compound & case & theory & remark & result \\
\hline
gaseous GeMe3(NHMe) & name: trimethyl(methylamino)germane & ωB97X-D3(BJ) & - & E$_{ZPE}$ 4.479 eV \\
gaseous SnCp2 & name: bis(cyclopentadienyl)tin & ωB97X-D3(BJ) & - & E$_{ZPE}$ 4.545 eV \\
gaseous Ir(PF3)4⁺ & singlet, cation of: tetrakis(trifluorophosphine)iridium & ωB97X-D3(BJ) & - & E$_{ZPE}$ 1.232 eV \\
gaseous C2H5⁻ & singlet, anion of: ethyl radical & ωB97X-D3(BJ) & more diffuse functions might bind the anion more; the ion is at best metastable & E$_{ZPE}$ 1.584 eV; ω$_{min}$ (harmonic) 288 cm⁻¹; harmonic wavenumber of the highest-frequency mode 3013 cm⁻¹ \\
gaseous CoOCl⁺ & quartet, cation of: chlorooxocobalt & ωB97X-D3(BJ) & a ground state's spin is unsure & E$_{ZPE}$ 0.098 eV \\
gaseous FeF⁻ & quintet, anion of: iron monofluoride & ωB97X-D3(BJ) & - & E$_{ZPE}$ 0.033 eV; harmonic frequency ω$_e$ 527 cm⁻¹ \\
gaseous CHBr⁺ & doublet, cation of: bromomethylene & ωB97X-D3(BJ) & - & E$_{ZPE}$ 0.307 eV \\
gaseous BFI⁺ & singlet, cation of: fluoroiodoboron & ωB97X-D3(BJ) & - & E$_{ZPE}$ 0.180 eV \\
gaseous MoCl2(NMe2) & name: dichloro(dimethylamido)molybdenum & ωB97X-D3(BJ) & - & E$_{ZPE}$ 2.307 eV \\
gaseous GaBr3(NHMe2) & name: tribromo(dimethylamine)gallium & ωB97X-D3(BJ) & - & E$_{ZPE}$ 2.718 eV \\
gaseous SnS & name: tin monosulfide & ωB97X-D3(BJ) & - & E$_{ZPE}$ 0.033 eV; harmonic frequency ω$_e$ 535 cm⁻¹ \\
gaseous [(ZnBr2)2]⁻ & doublet, rearranged, anion of: zinc dibromide dimer & ωB97X-D3(BJ) & - & E$_{ZPE}$ 0.103 eV; ω$_{min}$ (harmonic) 50 cm⁻¹; harmonic wavenumber of the highest-frequency mode 298 cm⁻¹ \\